compound; space group; case; method; remark; result
amorphous-phase Ga₂O₃; -; "O atom (bonded to 3 Ga; 3.85 Å from the defect) (the higher in coupling of 2 such) at an O vacancy (charge +2; the missing O was bonded to 3 Ga; nearest metals Ga at 1.7 Å, Ga at 2.1 Å, Ga at 2.8 Å, Ga at 3.1 Å and Ga at 3.6 Å)"; LAK on r2SCAN geometries; "such values missed their lab check; a learned potential made the glass; includes a lasting rearrangement of the glass"; quadrupole coupling C_Q of ¹⁷O 5.13 MHz
O vacancy near the interface of HfO2/SiO2 on Si(001) (model 2); -; second SiO₂/HfO₂ interface (3), 1.0 Å into the amorphous SiO₂, at a site bonded to 2 Si; HISS; "one site in one model; shallow levels aren't counted"; stable charge across the gap of Si 0.00 e
I elimination from adsorbed cyclo[CH(SiI₃)CHCHCHCH] to adsorbed cyclo[CH(SiI₂)CHCHCHCH] plus adsorbed I on the Si-terminated Mo₅Si₃(110) surface; -; -; harmonic transition-state theory on RPBE//rev-vdW-DF2; an earlier saddle may be higher; "log10 of the forward rate constant in s⁻¹ (200 °C) 7.5; log10 of the forward rate constant in s⁻¹ (300 °C) 8.5; log10 of the forward rate constant in s⁻¹ (400 °C) 9.2; log10 of the backward rate constant in s⁻¹ (300 °C, per site at unit coverages) -3.7; log10 of the reaction probability per collision from the gas (300 °C) -10.2"
cubic Si (silicon); Fd3̄m, cubic; Pd substituting for Si at an undissociated screw dislocation, Burgers vector 1/2⟨110⟩, line along ⟨110⟩, core structure: glide set, reconstructed with a double period, one defect per 15.4 Å of line; r2SCAN; this method missed its lab check; "binding energy to the dislocation (positive if they attract, Fermi level 0.21 eV above the valence band) 1.68 eV; binding energy to the dislocation (positive if they attract, Fermi level 0.57 eV above the valence band) 1.71 eV"
reaction Cu(CH3N(CH2)CH2CH(CH3)O)(dmap)* → Cu(dmap)* + CH3N(CH2)CH2CH(CH3)O* on Al/Cu-terminated θ-CuAl2(101); -; dmap: 1-dimethylamino-2-propoxide; rev-vdW-DF2; "this method puts whole depositions too far uphill; the surface itself rearranges"; reaction energy (each species adsorbed separately) -1.18 eV
O vacancy near the amorphous HfO₂/amorphous Al₂O₃ interface; -; distance to interface 1 = 5.5 Å, in a-HfO₂, Hf coordination number 3; HSE06; "one site in one model; not converged with the cell's size; a lower structure may be missing; this method missed its lab check"; "transition level above valence band of amorphous HfO2 (+2/0) 4.40 eV; transition level below conduction band of amorphous HfO2 (+2/0) 1.15 eV; transition level above valence band of amorphous Al2O3 (+2/0) 4.58 eV; transition level below conduction band of amorphous Al2O3 (+2/0) 0.86 eV"
monoclinic HfO2; P21/c; interstitial Ni, in its lowest form at each charge; r2SCAN; "the supercell may bias an open shell's anisotropy; not checked against measurements"; "lowest principal value of the elastic dipole (positive if it expands the crystal) (charge +1, Fermi level at the valence band top) 2.7 eV; middle principal value of the elastic dipole (positive if it expands the crystal) (charge +1, Fermi level at the valence band top) 8.4 eV; highest principal value of the elastic dipole (positive if it expands the crystal) (charge +1, Fermi level at the valence band top) 11.2 eV"
reaction Ru(dmbd)(CO)3* → Ru(dmbd)(CO)2* + CO* on Ru(10-15) precovered with 5.9 O per nm²; -; 1.69 nm² cell, dmbd: 2,3-dimethylbutadiene; rev-vdW-DF2; "this method missed its lab check on clean surfaces' barriers; the search may have missed a lower arrangement of the layer; the clean surface was searched harder than the layer; it binds differently on the clean surface"; energy of the transition state less that on the clean surface, both relative to the gas 1.69 eV
orthorhombic TiSi₂ (titanium disilicide); Cmcm, orthorhombic; vacancy-mediated migration of Pd, Ti-site substitution plus Ti vacancy, a < c < b cell convention; r2SCAN; -; "Bader charge of Pd (in the lowest state) -0.79 e; magnetic moment of Pd (in the lowest state) 0 μB; relaxation volume (in the lowest state) -0.6 Å³; shortest Pd-Si distance (in the lowest state) 2.37 Å; shortest Pd-Ti distance (in the lowest state) 3.05 Å"
amorphous In-Ga oxide (In:Ga = 1:2); -; "O atom (bonded to 2 In and 2 Ga; 3.14 Å from the defect) at an O vacancy (charge +2; the missing O was bonded to 2 In and 2 Ga; nearest metals Ga at 2.3 Å, In at 2.4 Å, Ga at 2.4 Å, In at 2.4 Å and Ga at 3.3 Å)"; r2SCAN; "not checked against measurements; a learned potential made the glass; without the cell's charged background, about 0.2 eV higher per unit of positive charge; with the core hole its sign may differ"; "initial-state O 1s binding-energy shift (relative to its element's mean in the defect-free film) 0.64 eV; initial-state O 1s binding-energy shift (relative to the same atom without the defect) 0.00 eV"
(1̄11)-oriented monoclinic ZrO₂ after surface hydroxylation (4.5 × 10¹⁴ OH/cm² in bridging sites); -; "C atom (in C6H17HfN2O; bonded to 2 H, N and C; one of 2 alike) of the adsorbed product of the step O-Hf(NEtMe)3* + H2O → O-Hf(NEtMe)2(OH)* + HNEtMe (earlier: Hf(NEtMe)4 binds at O-H and loses NEtMe as HNEtMe), surface concentration Γ = 0.75 nm⁻²"; HSE06 ΔSCF on r2SCAN+rVV10 geometries; "not checked against measurements; the product may have lower forms"; core-level C 1s binding-energy shift (relative to C bonded to 2 H, N and C in gaseous Hf(NEtMe)4) -0.49 eV
V_Al near the Al₀.₅Ga₀.₅N/GaN(0001) interface, with the Al₀.₅Ga₀.₅N pseudomorphic; -; 4.1 Å deep on the Al₀.₅Ga₀.₅N side of interface 1 with Ga-polar (0001) GaN, 4 N neighbours; r2SCAN; "one site in one model; the defect moves or rebonds away from this site; not converged with the cell's size; the same calculation in HSE06 missed its lab check"; transition level above valence band of GaN (+3/0) 0.10 eV
α-cristobalite SiO2(101) with 4.9 single silanols per nm²; -; "reaction O-H* + Si2Cl6 + H2O → O-Si(SiCl3)Cl2* + HCl + H2O (first ligand exchange; SiCl3 = trichlorosilyl), 1.63 nm² cell"; r2SCAN+rVV10; -; change in the cell's outward dipole (after the step, with any gaseous product gone, from the surface before the step) 0.07 e Å
β-silicon nitride; -; Si-site Pd, charge 0, spin 1, about C1 symmetry, nucleus: Pd with 4 N at 1.88 to 2.05 Å, part of the defect and with the most spin; HSE06; "transition-metal guests' couplings missed their lab check; the ground state is unsure; the orbital term is left out, and may be large"; axial ¹⁰⁵Pd hyperfine coupling b (A∥ = a + 2b) 15.7 MHz
adsorbed COOH on Mo(321) with preadsorbed I at 5.4 atoms/nm²; -; slab area 1.11 × 10⁻¹⁴ cm² per cell; optB88-vdW//rev-vdW-DF2; the same calculation in rev-vdW-DF2 missed its lab check on clean surfaces; "formation energy (against H2O(g), CH4(g) and H2(g)) 1.37 eV; change in adsorption energy from the clean surface (positive if weaker) 1.05 eV"
Si–Si oxidation in SiF₃–SiH₂SiH₃ (Si cluster model) by CH3COOOH(aq); -; 3 additional explicit water molecules, 1 M etchant, stepwise oxidation; LC-ωPBE-D3(BJ)/SMD//B3LYP-D4; this method missed its lab check; "Gibbs energy of the reactant complex relative to the separated reactants (25 °C) 28.0 kJ/mol; Gibbs energy of the first transition state relative to the separated reactants (Si-O forms and H transfer, 25 °C) 30.4 kJ/mol; Gibbs energy of the intermediate relative to the separated reactants (adduct, 25 °C) 25.6 kJ/mol; Gibbs energy of the second transition state relative to the separated reactants (2 Si-O bonds form, Si-Si breaks and O-O breaks, 25 °C) 63.0 kJ/mol; Gibbs energy of the product complex relative to the separated reactants (25 °C) -515.8 kJ/mol"
In-Zn-O in the amorphous phase (In:Zn at. ratio 1:3); -; "O atom (of a hydroxyl; neighbours Zn at 2.12 Å (which has 4 O), In at 2.21 Å (6 O), In at 2.27 Å (4 O); H at 0.969 Å; 0.97 Å from the defect) at an O vacancy holding two H (charge +2; as one H on metal and a hydroxyl; the missing O was bonded to 1 In and 3 Zn; nearest metals In at 1.9 Å, Zn at 2.2 Å, Zn at 2.2 Å, Zn at 2.3 Å and In at 3.3 Å)"; HSE06 on r2SCAN geometries; "such values missed their lab check; a learned potential made the glass"; "quadrupole coupling C_Q of ¹⁷O -6.29 MHz; field-gradient asymmetry η 0.11"
hydroxylated α-Al2O3(0001), with 15.3 bridging OH per nm²; -; "C atom (in C2H5Ga; bonded to 3 H and C) of the adsorbed product of the step O-H* + O-GaEt2* → (O)2GaEt* + C2H6 (earlier: GaEt3 binds at O-H and loses Et as C2H6), coverage 0.73 per nm²"; r2SCAN ΔSCF on r2SCAN+rVV10 geometries; "not checked against measurements; the product may have lower forms"; "core-level C 1s binding-energy shift (relative to C bonded to 3 H and C in gaseous GaEt3) -0.86 eV; initial-state part of the C 1s shift (relative to C bonded to 3 H and C in gaseous GaEt3) -0.10 eV; final-state (screening) part of the C 1s shift (relative to C bonded to 3 H and C in gaseous GaEt3) -0.76 eV"
tetragonal WSi₂ (tungsten disilicide); I4/mmm, tetragonal; Nᵢ diffusion, highest-energy transition state of (001) in-plane migration, N with 2 Si and 2 W neighbors; r2SCAN; -; "shortest N-Si distance 1.74 Å; shortest N-W distance 1.97 Å; distance of N from the nearest ideal Si site 1.43 Å; length of N's hop 1.15 Å"
In-Ga-O in the amorphous phase (In:Ga at. ratio 2:1); -; "O atom (bonded to 2 In and 2 Ga; 3.04 Å from the defect) at interstitial H (charge -1; as a hydroxyl; nearest metals Ga at 2.4 Å, In at 2.5 Å, In at 2.6 Å, In at 2.6 Å and In at 2.9 Å)"; HSE06 on r2SCAN geometries; "such values missed their lab check; a learned potential made the glass; it may ionize in a larger cell; metals trap two of the electrons, and in HSE06 such forms are almost never as stable as charge +1"; quadrupole coupling C_Q of ¹⁷O 3.75 MHz
bond scission in AlI₃* yielding AlI₂* + I* on Al-terminated Al₃Ti(110) after adsorption of an additional 17.1 Al atoms nm⁻²; -; slab area 1.4 × 10⁻¹⁴ cm² per cell; harmonic transition-state theory on r2SCAN+rVV10//rev-vdW-DF2; "the same calculation in rev-vdW-DF2 missed its lab check on clean surfaces' barriers; the surface itself rearranges; may be too fast, as any rise to the separated fragments isn't counted"; "log10 of the forward rate constant in s⁻¹ (200 °C) 13.0; log10 of the forward rate constant in s⁻¹ (300 °C) 13.1; log10 of the forward rate constant in s⁻¹ (400 °C) 13.0"
a-InGaZnO (In:Ga:Zn = 2:1:3); -; "O atom (bonded to 3 In and 1 Zn; 2.78 Å from the defect) at an O vacancy (charge 0; the missing O was bonded to 2 In and 2 Zn; nearest metals In at 1.3 Å, Zn at 2.1 Å, In at 2.4 Å, Zn at 3.1 Å and Zn at 3.1 Å)"; HSE06 on r2SCAN geometries; "such values missed their lab check; a learned potential made the glass"; quadrupole coupling C_Q of ¹⁷O 2.83 MHz
GaN (gallium(III) nitride); -; Ga-site Li adjacent to Ga-site Mn, charge -2, spin 2, about Cs symmetry, nucleus: Ga with 4 N at 1.91 to 1.95 Å, 3.22 Å from the atom with the most spin; HSE06; the isotropic part lacks core polarization; "isotropic ⁶⁹Ga hyperfine coupling a 12.2 MHz; axial ⁶⁹Ga hyperfine coupling b (A∥ = a + 2b) 0.77 MHz"
SiH₂I₂* → SiHI₂* + H* on the Si-terminated NbSi₂(101̄2) surface with 7.8 CH₃/nm² preadsorbed; -; slab area 1.53 × 10⁻¹⁴ cm² per cell; RPBE//rev-vdW-DF2; "not checked against measurements; the surface itself rearranges; an adsorbed state may be short-lived; it may split as it lands; the layer rearranges into a higher form than its reference, and a lower one may exist; an adsorbate has partly split; may include a further rebuilding of the surface"; reaction energy (each species adsorbed separately) 0.67 eV